With r²SCAN+rVV10, we obtain for AgBiOS (P4/nmm, No. 129) a rigidity modulus of 38 GPa and an elastic modulus of 101 GPa.
Calculations on TiV3O (titanium vanadium oxide) (P4/mmm, No. 123) with DFT-PBEsol yield a rigidity modulus of 93 GPa and an elastic modulus of 246 GPa.
Calculations on Ca4PbTe5 (calcium lead telluride) (R-3m, No. 166) with r²SCAN+rVV10 yield a rigidity modulus of 27 GPa and an elastic modulus of 66 GPa.
With r²SCAN+rVV10, we obtain for LiGaGe2P4 (I-42m, No. 121) a rigidity modulus of 43 GPa and an elastic modulus of 107 GPa.
With DFT-r2SCAN, we obtain for Th11Fe12C18 (thorium iron carbide) (I-43m, No. 217) a rigidity modulus of 78 GPa and an elastic modulus of 201 GPa.
Calculations on intermetallic CdBi2 (P21/c, No. 14) with r²SCAN+rVV10 yield a rigidity modulus of 11 GPa and an elastic modulus of 30 GPa.
Calculations on LiPdH3 (lithium palladium hydride) (Pm-3m, No. 221) with DFT-r2SCAN yield a rigidity modulus of 41 GPa and an elastic modulus of 108 GPa.
With DFT-r2SCAN, we obtain for HfTaCo2SnBi (P-4m2, No. 115) a rigidity modulus of 84 GPa and an elastic modulus of 213 GPa.
Calculations on Ru2Ga2Ge6Te3 (P-6m2) with DFT-r2SCAN yield a rigidity modulus of 39 GPa and an elastic modulus of 101 GPa.
Calculations on SmLu3O6 (samarium lutetium oxide) (Ia-3, No. 206) with DFT-r2SCAN yield a rigidity modulus of 70 GPa and an elastic modulus of 183 GPa.
Calculations on Ba2SrAu2Al2O5 (I212121) with DFT-r2SCAN yield a rigidity modulus of 36 GPa and an elastic modulus of 93 GPa.
With r²SCAN+rVV10, we obtain for wurtzite BeSe (P63mc, No. 186) a rigidity modulus of 56 GPa and an elastic modulus of 137 GPa.
With DFT-r2SCAN, we obtain for Au7InGa3Rh3O14 (P63) a rigidity modulus of 52 GPa and an elastic modulus of 143 GPa.
Calculations on Ta3MoC4 (tantalum molybdenum carbide) (Pm-3m, No. 221) with DFT-r2SCAN yield a rigidity modulus of 218 GPa and an elastic modulus of 538 GPa.
With DFT (LDA), we obtain for Co3Se4 (C2/m) a rigidity modulus of 56 GPa and an elastic modulus of 146 GPa.
With DFT-r2SCAN, we obtain for CrO2 (chromium oxide) (Pnma, No. 62) a rigidity modulus of 67 GPa and an elastic modulus of 172 GPa.